Calculated properties

At the r²SCAN ΔSCF on r²SCAN+rVV10 geometries level, a surface O atom (bonded to Si, and to Si of the adsorbate; 0.4 Å below the adsorbate-free surface's top heavy atom) beside reacted SiH4 (split into SiH3 (on O) and H (on Si)) on dehydrated amorphous SiO2 with strained, exposed Si sites and 1.4 free OH/nm² (surface coverage 0.69 nm⁻²) (remark: its lab check passed, but had no case like this; one small patch, and a learned potential made the glass; the surface is metastable, as it has a lower form; other products may be lower) shows a BE(O 1s) relative to E_vac of the surface prior to adsorption (single-line experimental calibration) of 538.26 eV, an O 1s BE shift from the substrate signal of 0.09 eV, an initial-state O 1s chemical shift referenced to the substrate signal of 0.20 eV and a final-state contribution to the O 1s core-level shift relative to the substrate peak of -0.11 eV.